DFT-r2SCAN gives TiPd (space group P21/m) a density of states within about 0.2 eV of the Fermi level of 1.000 states/eV per atom and a mean Fermi velocity of 3.051 10⁵ m/s.
vdW-DF-cx gives a (110) slab of CrMo (space group Pm3̄m) (12.7-Å-thick slab) a density of states within about 0.2 eV of the Fermi level of 0.914 states/eV per atom.
HISS gives a (001) slab of PdTa₄ (space group Fmmm) (11.1-Å-thick slab) a density of states within about 0.2 eV of the Fermi level of 0.812 states/eV per atom.
optB88-vdW gives a (111) slab of Tl₃Sr (space group Pm3̄m) (16.9-Å-thick slab) (remark: doubtful: the cells may differ in a second way, such as a distortion that only some of them made, so their differences needn't come from the stated change) a density of states within about 0.2 eV of the Fermi level of 0.657 states/eV per atom.
DFT-HSE06 gives the (010) surface of SnSi3CGe3 (space group Amm2) (16.5 Å film) (remark: doubtful: the cells may differ in a second way, such as a distortion that only some of them made, so their differences needn't come from the stated change) a density of states within about 0.2 eV of the Fermi level of 0.218 states/eV per atom.
DFT-HSE06 predicts that a (100) slab of Sn₃ScMg₂ (space group Cmmm) (6.7-Å-thick slab) (remark: doubtful) has a density of states within about 0.2 eV of the Fermi level of 0.503 states/eV per atom.
HISS predicts that the (11-20) surface of Sc2ZrO (space group P63/mmc) (4.7 Å film) has a density of states within about 0.2 eV of the Fermi level of 0.936 states/eV per atom.
DFT-PBEsol predicts that ZnPt₃V₂ (space group P4/mmm) has a density of states within about 0.2 eV of the Fermi level of 0.588 states/eV per atom.
DFT-PBEsol gives a (100) slab of CuPr₂O₄ (space group I4/mmm) (7.8-Å-thick slab) a density of states within about 0.2 eV of the Fermi level of 1.797 states/eV per atom, a spin polarisation near the Fermi level of 96.90 % and a largest spin moment on one atom of 1.661 μB.
DFT-r2SCAN predicts that the (100) surface of Pd7Au3 (space group C2/m) (14.0 Å film) has a density of states within about 0.2 eV of the Fermi level of 1.218 states/eV per atom.
DFT-PBEsol gives CoPt2Cu (space group I4/mmm) a density of states within about 0.2 eV of the Fermi level of 1.189 states/eV per atom, a mean Fermi velocity of 2.846 10⁵ m/s, a spin polarisation near the Fermi level of -63.09 %, a shear modulus (Hill average) of 93.90 GPa, a Young's modulus (Hill average) of 249.0 GPa and an elastic constant C11 of 327.7 GPa.
DFT-PBEsol gives ordered Sr₀.₃₇₅Ca₀.₆₂₅ (space group R3̄m) a density of states within about 0.2 eV of the Fermi level of 1.212 states/eV per atom, a shear modulus (Hill average) of 7.68 GPa, a Young's modulus (Hill average) of 19.77 GPa, an elastic constant C11 of 31.13 GPa, an elastic constant C12 of 9.46 GPa and an elastic constant C13 of 6.45 GPa.
optB88-vdW predicts that a (112̄0) slab of IrLaAs₂ (space group R3̄m) (6.1-Å-thick slab) has a density of states within about 0.2 eV of the Fermi level of 0.690 states/eV per atom.
r2SCAN+rVV10 predicts that a (101̄0) slab of GaNiTa (space group P6̄2m) (21.7-Å-thick slab) has a density of states within about 0.2 eV of the Fermi level of 0.572 states/eV per atom.
DFT-PBEsol gives a (010) slab of Bi₃TeSe₃ (space group P2₁/m) (6.1-Å-thick slab) a density of states within about 0.2 eV of the Fermi level of 0.333 states/eV per atom.
DFT-r2SCAN gives the (10-10) surface of MgLaPd (space group P-62m) (13.2 Å film) a density of states within about 0.2 eV of the Fermi level of 0.808 states/eV per atom.
DFT-HSE06 gives a (010) slab of Sc₄AsTe₄ (space group C2/m) (6.0-Å-thick slab) a density of states within about 0.2 eV of the Fermi level of 0.295 states/eV per atom.
DFT-r2SCAN predicts that a (110) slab of MoNb₂Hf (space group P4/mmm) (6.8-Å-thick slab) has a density of states within about 0.2 eV of the Fermi level of 1.087 states/eV per atom.
DFT-PBEsol gives a (101) slab of Al₂Ta₂Hf (space group P4/mbm) (10.8-Å-thick slab) a density of states within about 0.2 eV of the Fermi level of 0.729 states/eV per atom.
optPBE-vdW predicts that a (100) slab of Sn₃IrLa (space group I4mm) (9.5-Å-thick slab) (remark: doubtful) has a density of states within about 0.2 eV of the Fermi level of 0.477 states/eV per atom.
rev-vdW-DF2 predicts that a (112̄0)-oriented slab of CoRuNb (≈8 Å thick, Co → Cu substitution at the outermost Co sites) has a density of states within about 0.2 eV of the Fermi level of 0.866 states/eV per atom.
r2SCAN+rVV10 gives Sn₄Ni₂Co (space group C2/m) a density of states within about 0.2 eV of the Fermi level of 0.520 states/eV per atom.
DFT-r2SCAN gives a (112̄0) slab of Hf₂YN₃ (space group P3̄m1) (8.1-Å-thick slab) a density of states within about 0.2 eV of the Fermi level of 0.299 states/eV per atom.
DFT-HSE06 predicts that a (110) slab of TaZr₃Si₂ (space group Fmm2) (9.0-Å-thick slab) has a density of states within about 0.2 eV of the Fermi level of 0.632 states/eV per atom.